Computed values

amorphous InGaZnO4 (cooled at 3 K/ps), O atom (bonded to 1 In and 2 Ga at 1.84 to 2.09 Å), defect-free, quenched sample 7 by LAK on r2SCAN geometries (remark: such values missed their lab check; a learned potential made the glass) → ¹⁷O QCC (C_Q) 5.43 MHz